Simulation summary

La3SnO (Pm-3m) by DFT-r2SCAN => density of states within about 0.2 eV of the Fermi level 0.933 states/eV per atom